Q: What does r²SCAN give for Cu substituting for Ni (Cu_Ni) (site 2 of 7) in PtNi₇Ge₅Si₃ in Pm, no. 6 (1 in every 14 substituted)?
A: The substitution energy is 1.07 eV.